First-principles data

Within DFT-r2SCAN, Vac_Si⁰ (site 8 of 9) in Si9C in R3m, #160 (40-atom cell) is found to have a density of states within about 0.4 eV of the Fermi level of 0.111 states/eV per atom.